DFT results

PBEsol + Landauer transport gives the asymmetric 48.6° grain boundary (2 -5 0)/(-14 -1 8) (Σ87) in bcc Mo (remark: the same calculation in r2SCAN missed its lab check) a specific resistance of 0.858 fΩ m², a mean electron reflection probability (incident from the (2 -5 0) grain) of 52.3 %, a mean electron reflection probability (incident from the (-14 -1 8) grain) of 51.3 % and a Landauer conductance per area of 0.6034 ×10¹⁵ S/m². r2SCAN + Landauer transport predicts that the asymmetric [111] tilt grain boundary in fcc Cu with misorientation angle 33.3° and boundary planes (1̄ 7 6̄)/(2̄ 3 1̄) (remark: this method missed its lab check) has a specific resistance of 0.255 fΩ m², a mean electron reflection probability (incident from the (-1 7 -6) grain) of 23.5 %, a mean electron reflection probability (incident from the (-2 3 -1) grain) of 22.2 % and a Landauer conductance per area of 0.8942 ×10¹⁵ S/m². r2SCAN + Landauer transport gives the (203)[010] symmetric tilt GB in C11b-structure MoSi₂ (remark: this method missed its lab check on pure metals' clean boundaries; sensitive to the cell, as the crystal has few channels; may not be converged) a specific resistance of 15.5 fΩ m², a mean electron reflection probability of 67.2 % and a Landauer conductance per area of 0.04342 ×10¹⁵ S/m². LAK + Landauer transport predicts that the asymmetric 46.4° grain boundary (12 -11 5)/(16 -3 -5) (Σ29) in CsCl-type RhAl (remark: the same calculation in r2SCAN missed its lab check on pure metals' clean boundaries; a form of nearly equal energy has another resistance; may not be converged) has a specific resistance of 4.79 fΩ m², a mean electron reflection probability (incident from the (12 -11 5) grain) of 65.5 %, a mean electron reflection probability (incident from the (16 -3 -5) grain) of 67.9 % and a Landauer conductance per area of 0.1394 ×10¹⁵ S/m². r2SCAN + Landauer transport gives the bcc Mo(110) / 4 atomic planes of hcp Ti(0001) / hcp Ru(0001) junction (listed from the bottom up, matched at 11:10:12 surface cells, strained by up to 3.6%, each crystal's close-packed rows turned from the last one's by 0° then 28°) (remark: this method missed its lab check on sharp joins of pure metals; an idealized interface) a specific resistance of 2.63 fΩ m², a mean electron reflection probability (incident from the lower Mo) of 74.6 %, a mean electron reflection probability (incident from the upper Ru) of 82.2 % and a Landauer conductance per area of 0.2978 ×10¹⁵ S/m². PBEsol + Landauer transport gives the Σ65 (11 3 0)[001] symmetric tilt grain boundary in bcc Ta (remark: the same calculation in r2SCAN missed its lab check) a specific resistance of 0.596 fΩ m², a mean electron reflection probability of 52.0 % and a Landauer conductance per area of 0.8716 ×10¹⁵ S/m². r2SCAN + Landauer transport predicts that the Σ31 (651)[-111] symmetric tilt grain boundary in fcc Ir (remark: this method missed its lab check; may not be converged) has a specific resistance of 0.517 fΩ m², a mean electron reflection probability of 51.0 % and a Landauer conductance per area of 0.9867 ×10¹⁵ S/m². LAK + Landauer transport gives the Σ3 (111)[1-10] symmetric tilt grain boundary (coherent twin) in fcc Rh (remark: the same calculation in r2SCAN missed its lab check) a specific resistance of 0.0671 fΩ m², a mean electron reflection probability of 13.0 % and a Landauer conductance per area of 1.945 ×10¹⁵ S/m². r2SCAN + Landauer transport predicts that TiSi₂ (C54) (021) twin boundary (axes chosen with a < b < c) (remark: this method missed its lab check on pure metals' clean boundaries) has a specific resistance of 2.29 fΩ m², a mean electron reflection probability of 58.4 % and a Landauer conductance per area of 0.2551 ×10¹⁵ S/m². PBEsol + Landauer transport gives the hcp Ru(0001) / 2 atomic planes of rock-salt TiN(001) / hcp Ru(0001) junction (listed from the bottom up, matched at 16:11:16 surface cells, strained by up to 2.1%, each crystal's close-packed rows turned from the last one's by 4° then 4°) (remark: the same calculation in r2SCAN missed its lab check on sharp joins of pure metals; an idealized interface) a specific resistance of 1.57 fΩ m², a mean electron reflection probability of 72.5 % and a Landauer conductance per area of 0.4615 ×10¹⁵ S/m². LAK + Landauer transport predicts that the Cu(111)/RuSi(110) interface (fcc/CsCl structure) (layers listed bottom to top, 20:9 commensurate supercell, up to 1.1% strain, close-packed directions misaligned by 14° between successive crystals) (remark: the same calculation in r2SCAN missed its lab check on sharp joins of pure metals; an idealized interface) has a specific resistance of 3.57 fΩ m², a mean electron reflection probability (incident from the lower Cu) of 82.7 %, a mean electron reflection probability (incident from the upper RuSi) of 55.3 % and a Landauer conductance per area of 0.1935 ×10¹⁵ S/m². LAK + Landauer transport gives the Σ3 [11̄0] asymmetric tilt grain boundary joining (552) and (112) grain faces in CsCl-type IrAl (remark: the same calculation in r2SCAN missed its lab check on pure metals' clean boundaries; may not be converged) a specific resistance of 8.81 fΩ m², a mean electron reflection probability of 71.3 % and a Landauer conductance per area of 0.08097 ×10¹⁵ S/m². PBEsol + Landauer transport predicts that the hcp Ru(101̄0)/6.9 C atoms per nm²/hcp Ru(101̄0) junction (lower layer first, close-packed rows parallel) (remark: the same calculation in r2SCAN missed its lab check on sharp joins of pure metals; an idealized interface) has a specific resistance of 0.743 fΩ m², a mean electron reflection probability of 51.1 % and a Landauer conductance per area of 0.6883 ×10¹⁵ S/m². PBEsol with spin–orbit coupling + Landauer transport gives the Σ5 (310)[001] symmetric tilt grain boundary in bcc W (remark: the same calculation in r2SCAN missed its lab check; may not be converged) a specific resistance of 1.23 fΩ m², a mean electron reflection probability of 49.9 % and a Landauer conductance per area of 0.4045 ×10¹⁵ S/m². r2SCAN + Landauer transport gives the Mo (bcc)–PdAl (B20) heterojunction with (110)/(001) interface planes (layers listed bottom to top, 20:6 commensurate supercell, up to 0.9% strain, close-packed directions misaligned by 5° between successive crystals) (remark: this method missed its lab check on sharp joins of pure metals; an idealized interface) a specific resistance of 3.25 fΩ m², a mean electron reflection probability (incident from the lower Mo) of 82.3 %, a mean electron reflection probability (incident from the upper PdAl) of 48.6 % and a Landauer conductance per area of 0.2011 ×10¹⁵ S/m². LAK + Landauer transport predicts that a symmetric Σ11(332) grain boundary with a [11̄0] tilt axis in fcc Ag (remark: the same calculation in r2SCAN missed its lab check) has a specific resistance of 0.162 fΩ m², a mean electron reflection probability of 12.4 % and a Landauer conductance per area of 0.7636 ×10¹⁵ S/m². PBEsol + Landauer transport predicts that the (30-34)[1-210] symmetric tilt grain boundary in hcp Ti (remark: the same calculation in r2SCAN missed its lab check; its magnetic state is unsure) has a specific resistance of 2.47 fΩ m², a mean electron reflection probability of 61.7 % and a Landauer conductance per area of 0.2501 ×10¹⁵ S/m². LAK + Landauer transport predicts that the asymmetric 45.0° tilt grain boundary about [110], (-2 2 7)/(-5 5 3) in CsCl-type NiAl (remark: the same calculation in r2SCAN missed its lab check on pure metals' clean boundaries) has a specific resistance of 0.916 fΩ m², a mean electron reflection probability (incident from the (-2 2 7) grain) of 47.1 %, a mean electron reflection probability (incident from the (-5 5 3) grain) of 50.2 % and a Landauer conductance per area of 0.5312 ×10¹⁵ S/m². LAK + Landauer transport predicts that the CoSi₂/O/CoSi₂ stack (fluorite (111) leads, both Si-terminated, 8.2 O atoms/nm²) (from bottom to top, no twist between close-packed directions, aligned leads) (remark: the same calculation in r2SCAN missed its lab check on sharp joins of pure metals; an idealized interface; a lower structure may exist) has a specific resistance of 5.08 fΩ m², a mean electron reflection probability of 80.7 % and a Landauer conductance per area of 0.1588 ×10¹⁵ S/m². r2SCAN + Landauer transport gives hcp Ru(0001) / N-terminated rocksalt TaN(111) (7 atomic planes) / hcp Ru(0001) (bottom layer first, near-coincidence cell with 4, 3 and 4 surface unit cells, strain no more than 0.3%, twist angles between neighbouring crystals' close-packed directions θ1 = 30°, θ2 = 30°) (remark: this method missed its lab check on sharp joins of pure metals; an idealized interface) a specific resistance of 3.48 fΩ m², a mean electron reflection probability of 85.3 % and a Landauer conductance per area of 0.2449 ×10¹⁵ S/m². PBEsol + Landauer transport predicts that the fcc Rh(111) / 7 atomic planes of Ta-terminated rock-salt TaN(111) / fcc Cu(111) junction (listed from the bottom up, matched at 12:9:13 surface cells, strained by up to 1.2%, each crystal's close-packed rows turned from the last one's by 30° then 14°) (remark: the same calculation in r2SCAN missed its lab check on sharp joins of pure metals; an idealized interface; a layer is distorted or partly rebuilt; a lower structure may exist) has a specific resistance of 2.34 fΩ m², a mean electron reflection probability (incident from the lower Rh) of 85.2 %, a mean electron reflection probability (incident from the upper Cu) of 70.2 % and a Landauer conductance per area of 0.3315 ×10¹⁵ S/m². PBEsol + Landauer transport gives the F-decorated interface (7 F/nm²) between two C40 VSi₂(0001) crystals (lower layer first, close-packed rows parallel) (remark: the same calculation in r2SCAN missed its lab check on sharp joins of pure metals; an idealized interface; its magnetic state is unsure; a lower structure may exist) a specific resistance of 5.38 fΩ m², a mean electron reflection probability of 70.2 % and a Landauer conductance per area of 0.1305 ×10¹⁵ S/m². r2SCAN + Landauer transport predicts that the Σ5 (110)/(7-10)[001] asymmetric tilt grain boundary in fcc Al (remark: this method missed its lab check) has a specific resistance of 0.446 fΩ m², a mean electron reflection probability (incident from the (110) grain) of 36.6 %, a mean electron reflection probability (incident from the (7-10) grain) of 40.7 % and a Landauer conductance per area of 0.8667 ×10¹⁵ S/m². PBEsol + Landauer transport predicts that the asymmetric 61.9° grain boundary (1 -5 5)/(-7 -1 1) (Σ17) in L12 Zr3Al (remark: the same calculation in r2SCAN missed its lab check on pure metals' clean boundaries; may depend on the cell's size; a form of nearly equal energy has another resistance; may not be converged) has a specific resistance of 3.04 fΩ m², a mean electron reflection probability (incident from the (1 -5 5) grain) of 61.0 %, a mean electron reflection probability (incident from the (-7 -1 1) grain) of 60.9 % and a Landauer conductance per area of 0.2006 ×10¹⁵ S/m².